Calculated properties

- Al2GaN3 (P4/nmm), at 5 GPa: PBEsol volume per atom 8.5 Å³ per atom
- AsSeZr (Immm): r2SCAN volume per atom 20.7 Å³ per atom
- Rb2SnZn2Te4 (C2/m): r²SCAN+SOC volume per atom 34.6 Å³ per atom
- BiCl6CsCu2 (R-3): r2SCAN volume per atom 33.3 Å³ per atom
- Hf3N2 (C2/m): HSE06+D3(BJ) volume per atom 13.5 Å³ per atom
- CuMo2Rh (P4/mmm): PET-OMAD-S (machine-learned potential) volume per atom 13.8 Å³ per atom
- CuTa3 (Pm-3n): PBEsol volume per atom 16.3 Å³ per atom
- F8MgNbO2V (Cm): LDA volume per atom 13.9 Å³ per atom